DFT results

Compound & Symmetry & System & Method & Mean atomic volume [A^3/atom] \\
\hline
RhCo$_{2}$Ni$_{8}$ & C2/m, monoclinic & biaxial ε$_{∥}$ = -1.6%, (010) plane & PBEsol & 10.6 \\
Sc$_{5}$Co$_{4}$In & P4/mmm, tetragonal & - & r²SCAN & 17.0 \\